Computed values

Calculations on a sheet of HfSeS in Cm (2 layers) with r2SCAN+D3(BJ) yield an energy of cleavage of 0.3 J/m^2.

Calculations on a 2D slab of MoSeTe in P-3m1 (2L) with PBE+D3(BJ) yield an energy of cleavage of 0.6 J/m^2.

Calculations on a sheet of BiScSe2Te in R3m (2 layers) with MACE-MPA-0+D3(BJ) (machine-learned potential) yield an energy of cleavage of 0.5 J/m^2.

Calculations on a 2D slab of SnSb2Te4 in R-3m (2L) with LDA yield an energy of cleavage of 0.3 J/m^2.

Calculations on a 2D slab of 3R-tungsten disulphide in R3m (3L) with LDA yield an energy of cleavage of 0.3 J/m^2.

With LDA, we obtain for a sheet of GeAsSe in Pnna (3 layers) an energy of cleavage of 0.3 J/m^2.

Calculations on a 2D slab of ZrMoTeO8 in P3m1 (1-layer slab) with PET-OMAD-S+D3(BJ) (machine-learned potential) yield an energy of cleavage of 0.5 J/m^2.

With PBE+D3(BJ), we obtain for a sheet of LiC12 in P6/mmm (2 layers) an energy of cleavage of 0.3 J/m^2.

Calculations on a 2D slab of BiSb3Te6 in Cm (1-layer slab) with PBE+D3(BJ) yield an energy of cleavage of 0.5 J/m^2.

Calculations on a 2D slab of antimony(III) selenide in Pnma (3L) with CHGNet 0.3.0+D3(BJ) (machine-learned potential) yield an energy of cleavage of 0.6 J/m^2.

With SevenNet-l3i5+D3(BJ) (machine-learned potential), we obtain for a sheet of HfO2 in P-3m1 (3 layers) an energy of cleavage of 0.4 J/m^2.

Calculations on a sheet of TaIrTe4 in Pmn21 (2 layers) with PET-OMat-S+D3(BJ) (machine-learned potential) yield an energy of cleavage of 0.6 J/m^2.

With PBE+D3(BJ), we obtain for a sheet of HfZr2Se6 in C2/m (2 layers) an energy of cleavage of 0.5 J/m^2.

With LDA, we obtain for a 2D slab of ZrTiSe4 in P2/m (2L) an energy of cleavage of 0.3 J/m^2.

Calculations on a sheet of BiSbTe3 in R3m (2 layers) with PBE+D3(BJ) yield an energy of cleavage of 0.5 J/m^2.

Calculations on a 2D slab of α-stannous oxide in P4/nmm (4L) with PBE+D3(BJ) yield an energy of cleavage of 0.6 J/m^2.

Calculations on a 2D slab of carbon in Fmmm (1-layer slab) with LDA (remark: doubtful: the reference from which the result counts may be unsound) yield an energy of cleavage of 0.2 J/m^2.

Calculations on a 2D slab of Hf3SSe5 in Cm (1-layer slab) with PET-OMat-S+D3(BJ) (machine-learned potential) yield an energy of cleavage of 0.4 J/m^2.

With rev-vdW-DF2, we obtain for a 2D slab of alpha-germanium(II) sulfide (1-layer slab) an energy of cleavage of 0.5 J/m^2.

Calculations on a 2D slab of Ga2SeS in P63mc (4L) with SevenNet-0+D3(BJ) (machine-learned potential) yield an energy of cleavage of 0.3 J/m^2.

Calculations on a 2D slab of W2MoS3Se3 in Cm (2L) with r2SCAN+D3(BJ) yield an energy of cleavage of 0.5 J/m^2.

Calculations on a 2D slab of 2H-tin(IV) sulfide (4L) with MACE-MPA-0+D3(BJ) (machine-learned potential) yield an energy of cleavage of 0.3 J/m^2.

With PET-OMat-S+D3(BJ) (machine-learned potential), we obtain for a sheet of BiSbSTe2 in R3m (3 layers) an energy of cleavage of 0.4 J/m^2.

With optB88-vdW, we obtain for a sheet of 1T-PtSe2 in P-3m1 (2 layers) an energy of cleavage of 0.4 J/m^2.